First-principles data

| formula | space group | method | ΔEf [eV/atom] |
|---|---|---|---|
| monoclinic FeCaGe2 | P21/m | r2SCAN | -0.33 |
| tetragonal Au9Ag2Pt | P4/mmm | r2SCAN | -0.03 |